First-principles data

Crystal, Case, Method, Remark, Result
"bare tetragonal SrTiO3(001), SrO-ended", "ordered monolayer of the amine C6H7N (R-NH2 → RNH2*, R = phenyl), packing density 2.2 molecules/nm², 2 per supercell", BEEF-vdW on rev-vdW-DF2 geometries, "this kind of calculation missed its lab check; such changes were mostly too negative; protons moved, so the layer isn't quite the equation's product", "change in work function on coating (the step in the vacuum level, with no band bending) 0.99 eV"
bare (110)-oriented niobium surface, "ordered monolayer of the thiol C4H10S (R-SH → RS* + ½ H2, R = butyl), packing density 3.72 molecules/nm², 2 per supercell", optB88-vdW on rev-vdW-DF2 geometries, this kind of calculation missed its lab check; such changes were mostly too negative; noisy by about 0.05 eV, change in work function on coating -1.88 eV
bare m-HfO₂(-111) surface, "ordered monolayer of the phosphonic acid C6H2F5O3P (R-PO(OH)2 → RPO3H* + H*, R = pentafluorophenyl, H* on a surface anion), packing density 2.29 molecules/nm², 1 per supercell", rev-vdW-DF2, "this kind of calculation missed its lab check; such changes were mostly too negative; protons moved, so the layer isn't quite the equation's product", "change in work function on coating (the step in the vacuum level, with no band bending) -0.08 eV"
bare (0001)-oriented cobalt surface, "ordered monolayer of the thiol C11H25NS (R-SH → RS* + ½ H2, R = 11-aminoundecyl), packing density 3.81 molecules/nm², 1 per supercell", rev-vdW-DF2, this kind of calculation missed its lab check; such changes were mostly too negative, change in work function on coating -2.06 eV
bare m-ZrO₂(001) surface, "ordered monolayer of the phosphonic acid C18H39O3P (R-PO(OH)2 → RPO3H* + H*, R = octadecyl, H* on a surface anion), packing density 2.48 molecules/nm², 2 per supercell", rev-vdW-DF2, "this kind of calculation missed its lab check; such changes were mostly too negative; the surface may rebuild to a lower form; protons moved, so the layer isn't quite the equation's product; includes a rearrangement of the surface", "change in work function on coating (the step in the vacuum level, with no band bending) -1.52 eV"
bare (111)-oriented rhodium surface, "ordered monolayer of C6H6O (R-OH → RO* + ½ H2, R = phenyl), packing density 3.22 molecules/nm², 1 per supercell", BEEF-vdW on rev-vdW-DF2 geometries, this kind of calculation missed its lab check; such changes were mostly too negative, change in work function on coating -1.03 eV
bare W(110), "ordered monolayer of the carboxylic acid C12H24O3 (R-COOH → RCOO* + ½ H2, R = 11-hydroxyundecyl), 4.04 molecules per nm², 2 per cell", r²SCAN+rVV10 on rev-vdW-DF2 geometries, "this kind of calculation missed its lab check; such changes were mostly too negative; a carboxylate has bent over, and binds through its carbon too", change in work function on coating -2.15 eV
uncoated rutile-phase TiO₂(110), "ordered monolayer of the phosphonic acid C12H11O3P (R-PO(OH)2 → RPO3H* + H*, R = biphenyl-4-yl, H* on a surface anion), packing density 3.49 molecules/nm², 2 per supercell", BEEF-vdW on rev-vdW-DF2 geometries, "this kind of calculation missed its lab check; sensitive to the slab's thickness; such changes were mostly too negative; protons moved, so the layer isn't quite the equation's product", "change in work function on coating (the step in the vacuum level, with no band bending) -1.74 eV"
bare wurtzite ZnO(10-10), "ordered monolayer of the phosphonic acid C11H25O3P (R-PO(OH)2 → RPO3H* + H*, R = undecyl, H* on a surface anion), 3.98 molecules per nm², 2 per cell", rev-vdW-DF2, "this kind of calculation missed its lab check; such changes were mostly too negative; a proton has passed between the heads, so the equation gives their average form", "change in work function on coating (the step in the vacuum level, with no band bending) -0.28 eV"
bare GaN(10-10), "ordered monolayer of the thiol C10H5F17S (R-SH → RS* + H*, R = 1H,1H,2H,2H-perfluorodecyl, H* on a surface anion), 2.43 molecules per nm², 2 per cell", rev-vdW-DF2, this kind of calculation missed its lab check; such changes were mostly too negative, "change in work function on coating (the step in the vacuum level, with no band bending) 0.20 eV"
"bare CoSi2(111), ending in a Si-Co-Si trilayer", "ordered monolayer of the carboxylic acid C5H10O2 (R-COOH → RCOO* + ½ H2, R = butyl), packing density 5.47 molecules/nm², 2 per supercell", rev-vdW-DF2, this kind of calculation missed its lab check; such changes were mostly too negative; includes a rearrangement of the surface, change in work function on coating -3.03 eV
bare (111)-oriented iridium surface, "ordered monolayer of the alkyne C10H18 (R-C≡CH → RCC* + ½ H2, R = octyl), packing density 5.24 molecules/nm², 1 per supercell", rev-vdW-DF2, this kind of calculation missed its lab check; such changes were mostly too negative, change in work function on coating -2.62 eV
bare (111)-oriented aluminum surface, "ordered monolayer of the alcohol C8H18O (R-OH → RO* + ½ H2, R = octyl), packing density 4.15 molecules/nm², 2 per supercell", rev-vdW-DF2, this kind of calculation missed its lab check; such changes were mostly too negative; a thicker slab binds a little more weakly, change in work function on coating -1.50 eV
pristine RuAl(110), "ordered monolayer of the alkyne C12H5F17 (R-C≡CH → RCC* + ½ H2, R = 1H,1H,2H,2H-perfluorodecyl), packing density 2.28 molecules/nm², 2 per supercell", rev-vdW-DF2, this kind of calculation missed its lab check; r2SCAN+rVV10's magnetism here may be an artefact; such changes were mostly too negative, change in work function on coating -0.04 eV
bare (0001)-oriented ruthenium surface, "ordered monolayer of the phosphonic acid C6H6F9O3P (R-PO(OH)2 → RPO3H* + ½ H2, R = 1H,1H,2H,2H-perfluorohexyl), packing density 2.27 molecules/nm², 1 per supercell", BEEF-vdW on rev-vdW-DF2 geometries, this kind of calculation missed its lab check; such changes were mostly too negative, change in work function on coating -1.55 eV
bare Ti(0001), "ordered monolayer of the thiol C6H6S (R-SH → RS* + ½ H2, R = phenyl), 4.49 molecules per nm², 2 per cell", rev-vdW-DF2, "this kind of calculation missed its lab check; r2SCAN+rVV10's magnetism here may be an artefact; such changes were mostly too negative; a ring has leant over, and binds through its carbons; without spin, though the layer may be magnetic", change in work function on coating -1.72 eV
bare Pt(111), "ordered monolayer of the carboxylic acid C12H24O3 (R-COOH → RCOO* + ½ H2, R = 11-hydroxyundecyl), 3.75 molecules per nm², 1 per cell", BEEF-vdW on rev-vdW-DF2 geometries, this kind of calculation missed its lab check; such changes were mostly too negative, change in work function on coating -1.51 eV
bare m-WO₃(001) surface, "ordered monolayer of the phosphonic acid C7H9O3P (R-PO(OH)2 → RPO3H* + H*, R = benzyl, H* on a surface anion), packing density 1.84 molecules/nm², 1 per supercell", rev-vdW-DF2, "this kind of calculation missed its lab check; such changes were mostly too negative; protons moved, so the layer isn't quite the equation's product", "change in work function on coating (the step in the vacuum level, with no band bending) -1.34 eV"
"Si(111), with one H on each top Si atom", "ordered monolayer of the alkene C9H10 (Si-H* + R-CH=CH2 → Si-CH2CH2R*, R = benzyl), 3.91 molecules per nm², 2 per cell", BEEF-vdW on rev-vdW-DF2 geometries, this kind of calculation missed its lab check; such changes were mostly too negative, "change in work function on coating (the step in the vacuum level, with no band bending) -0.63 eV"
pristine AlN(10-10), "ordered monolayer of the carboxylic acid C13H10O2 (R-COOH → RCOO* + H*, R = biphenyl-4-yl, H* on a surface anion), packing density 2.59 molecules/nm², 2 per supercell", optB88-vdW on rev-vdW-DF2 geometries, this kind of calculation missed its lab check; such changes were mostly too negative, "change in work function on coating (the step in the vacuum level, with no band bending) -1.48 eV"
bare rutile SnO2(110), "ordered monolayer of the carboxylic acid C7H5F9O2 (R-COOH → RCOO* + H*, R = 1H,1H,2H,2H-perfluorohexyl, H* on a surface anion), 1.86 molecules per nm², 2 per cell", optB88-vdW on rev-vdW-DF2 geometries, this kind of calculation missed its lab check; sensitive to the slab's thickness; such changes were mostly too negative, "change in work function on coating (the step in the vacuum level, with no band bending) -1.53 eV"
bare TiN(100), "ordered monolayer of the carboxylic acid C12H24O3 (R-COOH → RCOO* + ½ H2, R = 11-hydroxyundecyl), 4.48 molecules per nm², 2 per cell", rev-vdW-DF2, this kind of calculation missed its lab check; such changes were mostly too negative, change in work function on coating 0.10 eV
bare NiAl(110), "ordered monolayer of the alkyne C6H10 (R-C≡CH → RCC* + ½ H2, R = butyl), 3.46 molecules per nm², 2 per cell", optB88-vdW on rev-vdW-DF2 geometries, this kind of calculation missed its lab check; such changes were mostly too negative; noisy by about 0.05 eV, change in work function on coating -1.38 eV
bare (111)-oriented palladium surface, "ordered monolayer of the amine C18H39N (R-NH2 → RNH2*, R = octadecyl), packing density 5.09 molecules/nm², 1 per supercell", r²SCAN+rVV10 on rev-vdW-DF2 geometries, this kind of calculation missed its lab check; r2SCAN+rVV10's magnetism here may be an artefact; such changes were mostly too negative, change in work function on coating -3.26 eV